{"compound": "Ca2(CN2)F2", "space_group": "C2/m", "method": "DFT-HSE06", "theoretical smallest direct gap [eV]": 5.49, "mass per unit volume [g/cm³]": 2.30, "E_hull (compound itself excluded from the hull) [meV per atom]": 61}
{"compound": "ThTeSe", "space_group": "Pnma", "method": "DFT-HSE06", "theoretical smallest direct gap [eV]": 0.53}
{"compound": "MgBeCl4", "space_group": "P-42c", "method": "r2SCAN+rVV10", "theoretical smallest direct gap [eV]": 6.33}
{"compound": "AuCsO", "space_group": "I4/mmm", "method": "DFT-HSE06", "theoretical smallest direct gap [eV]": 2.47}